We ran PBEsol on InGaAl2O6 (#8) (+1.5% [001]/[010] shear strain) and found that its hole eff. mass (directional harmonic avg.) is 3.967 m_0, its strain energy per atom is 0.259 meV per atom and its shear stress τ is 0.498 GPa.